Compound, Space group, Method, Result
rhombohedral Cr1 Mo1 O6 V2, R3, r2SCAN+U shifted to the HSE06 gap, RI at 589 nm (polarization ⊥ c) 2.61; index of refraction for c-polarized light (589 nm) 2.68
trigonal F6 Na1 Pu1 Tl1, P-31c, r2SCAN shifted to the HSE06 gap, RI at 589 nm (polarization ⊥ c) 1.53; index of refraction for c-polarized light (589 nm) 1.51
Ba2SnTe3, C2/c, r2SCAN+rVV10 shifted to the HSE06 gap, index of refraction for 589 nm light polarized perpendicular to the bc-plane 3.20; index of refraction for c-polarized light (589 nm) 3.30; b-axis refractive index at 589 nm 3.42
monoclinic Ba3 Ca1 Mo2 O9, C2, r2SCAN+U shifted to the HSE06 gap, principal refractive index at 589 nm (axis inclined 13° to c) 2.14; b-axis refractive index at 589 nm 1.91; refractive index for 589 nm light polarised at an angle of 12° to the a-axis 2.92